DFT results

HISS predicts that a Si DB (back bonds: 2 Ge, 1 Si) near the HfO2/SiO2/Si0.75Ge0.25(001) interface (Si0.75Ge0.25 pseudomorphic to Si) (0.6 Å into the Si0.75Ge0.25 from interface 4, the lower (001) face of Si0.75Ge0.25 against SiO2, total charge 0, reaction: Si• + HCl → Si-Cl + H) (remark: one path at one site in one model; the released atom ends up bonded, not free; not checked against measurements) has a reaction energy (final less initial state) of -0.30 eV. DFT-HSE06 gives Fe_Zr in monoclinic ZrO2 (P2_1/c) (charge +2, spin 3, about C1 symmetry, nucleus: Zr with 7 O at 2.04 to 2.28 Å, 3.13 Å from the atom with the most spin) (remark: hardly checked against measurements for such a metal; the isotropic part lacks core polarization) an axial ⁹¹Zr hyperfine coupling b (A∥ = a + 2b) of -0.46 MHz. DD-r2SCAN predicts that O_i in alpha-Al2O3 (R-3c) (net spin 2 μB at charge +2 and 1 μB at charge +1) (remark: the same atoms are lower as another defect; the spin is unsure; the carrier changes its orbital on the way; such barriers missed their lab check, and real ones can be far lower) has a Marcus capture barrier (hole capture at charge +1) of 0.06 eV. HISS gives N on O's site in amorphous In-Ga oxide (In:Ga = 3:1) (at an O site originally bonded to Ga at 1.84 Å, Ga at 1.88 Å, In at 2.18 Å, Fermi level at the conduction band minimum, against ½N2 and ½O2) (remark: a learned potential made the glass; not checked against measurements, and a related check on crystals missed; one site in one model) a formation energy (charge +1) of 5.86 eV and a formation energy (charge -1) of 4.03 eV. r2SCAN ΔSCF gives a Zn atom (neighbours O at 1.93, 1.97 and 1.99 Å; H at 1.60 Å; nearest metal In at 2.82 Å; 1.6 Å from the defect) at interstitial H (charge -1; as H on metal; nearest metals Zn at 1.6 Å, In at 2.0 Å, Zn at 2.3 Å, Zn at 2.8 Å and In at 3.3 Å) in amorphous In-Zn mixed oxide with a molar In-to-Zn ratio of 1:2 (remark: not checked against measurements; a learned potential made the glass; usually not the lowest form at this charge; without the cell's charged background, about 0.2 eV higher per unit of positive charge) a core-level Zn 2p binding-energy shift (relative to its element's mean in the defect-free film) of 0.02 eV. TASK on r2SCAN geometries predicts that InGaZnO4 (R3m) doped with tin to 4.9×10²⁰ atoms/cm³ (4% of the indium sites) (crystal with Ga and Zn in separate layers, periodic array of neutral dopants, at the undoped r2SCAN lattice, no spin-orbit coupling) (remark: the same calculation in HSE06 missed its lab check) has an optical effective mass along c (undoped host with as many electrons in rigid bands) of 0.376 m_e and an optical effective mass perpendicular to c (undoped host with as many electrons in rigid bands) of 0.366 m_e. PBEsol ΔSCF on r2SCAN+rVV10 geometries predicts that a surface Ti atom (bonded to 5 N, and to C of the adsorbate; 0.1 Å above the adsorbate-free surface's top heavy atom) beside intact adsorbed Mo(CO)6 on bare TiN(100) (coverage 0.86 per nm²) (remark: its lab check passed, but had no case like this) has a core-level Ti 2p3/2 binding-energy shift (relative to the substrate's own line) of -0.07 eV. PBEsol on r2SCAN+rVV10 geometries predicts that a free-standing (100) slab of polar orthorhombic (Pca21) HfO2 with 6 cation layers (polar axis c, 1×2 cell, bare, doped with 2 Al for Hf and 1 O vacancy per 51 Å² cell, dopants in the second cation layer) (remark: the same calculation in r2SCAN+rVV10 missed its lab check; the doped film is only metastable; the doped film is only metastable with the dopants in the middle) has a segregation energy from the film's middle (negative if favorable) of -0.394 eV per Al. DFT-HSE06 gives Os_Ga in ZnGaInO4 (P2/m) (with its cations ordered, net spin 1 μB at charge +2 and 0 μB at charge +1) (remark: the spin is unsure; such values missed their lab check) a relaxation energy (charge +2, from the geometry of charge +1) of 0.92 eV, a Huang Rhys factor (charge +2, from the geometry of charge +1) of 22, an effective phonon energy (charge +2, along the +2/+1 configuration coordinate) of 37 meV, a relaxation energy (charge +1, from the geometry of charge +2) of 0.93 eV, a Huang Rhys factor (charge +1, from the geometry of charge +2) of 22 and an effective phonon energy (charge +1, along the +2/+1 configuration coordinate) of 36 meV. PBE0-D3(BJ)/SMD//B3LYP-D4 with no outer waters predicts that the aqueous conversion of [Co(HO2)(OH)(H2O)4] (octahedral, quartet, ligand bound by 1 O, protonated at O) to [Co(HO2)(OH)(H2O)3] (trigonal bipyramidal, quartet, ligand bound by 1 O, protonated at O) (balanced by liquid water; ligand, in any protonation state: peroxide) (remark: not checked against measurements) has a standard Gibbs energy change at 25 °C of -12.3 kJ/mol. RPBE//r2SCAN+rVV10 predicts that the removal of one surface atom as SiCl2(g) on Si(111), with one Cl on each top Si atom, after adsorbing 1.7 Cl per nm² (1.15 nm² cell) (remark: not checked against measurements; a rebuilt layer, which a real surface needn't reach; an upper bound) has a removal energy (at the easiest site found, with any ligands taken from the surface) of 0.26 eV. LAK on r2SCAN geometries gives a Ga atom (bonded to 5 O at 1.91 to 1.96 Å) in amorphous In-Ga mixed oxide with a molar In-to-Ga ratio of 1:2 (defect-free, quenched sample 2) (remark: such values missed their lab check; a learned potential made the glass) a quadrupole coupling C_Q of ⁷¹Ga of 15.8 MHz. LDA on r2SCAN+rVV10 geometries gives a free-standing (101) film of 5 cation layers cut from tetragonal (P42/nmc) HfO2 (indexed on a 3.6 × 3.6 × 5.2 Å cell, with 4 HF taken up on each face per 45 Å² cell) (remark: not checked against measurements; it may have no barrier to the lower form; sensitive to the arrangement of H; only metastable) a magnitude of the difference between its faces' vacuum levels of 0.05 eV. r2SCAN+rVV10 predicts that HfCl4 adsorbed on a full inhibitor layer of 1-hexyne (bound by BuCCH → C6H9* + ½ H2; 6.1 per nm²), less one molecule per cell, on clean Cu(111) (1.48 nm² cell) (remark: the adsorbed precursor has a lower state, perhaps behind a barrier) has a shortest distance from the molecule's Hf to an inhibitor's H of 3.15 Å, a height of the precursor's Hf above the undisturbed layer's top heavy atom of 1.7 Å and a net Bader charge of the adsorbed molecule of -0.07 e. HISS gives an O vacancy near the interface of amorphous SiO2 on amorphous InGaZnO4 (4.3 Å into the amorphous InGaZnO4 from interface 2, at a site bonded to 4 Zn) (remark: one site in one model; a metastable level in HSE06; the glass itself may hold the carrier; includes a wider rearrangement of the stack; the same calculation in HSE06 missed its lab check) a transition level above valence band of amorphous InGaZnO4 (+1/0) of 3.00 eV. LAK on r2SCAN geometries predicts that an In atom (bonded to 6 O; 3.94 Å from the defect) at an O vacancy (charge 0; the missing O was bonded to 3 In and 1 Zn; nearest metals In at 1.5 Å, Zn at 1.8 Å, In at 2.3 Å, In at 2.9 Å and Zn at 3.3 Å) in amorphous In-Ga-Zn oxide (In:Ga:Zn = 5:1:6) (remark: such values missed their lab check, which had only other elements; a learned potential made the glass) has a quadrupole coupling C_Q of ¹¹⁵In of -89 MHz.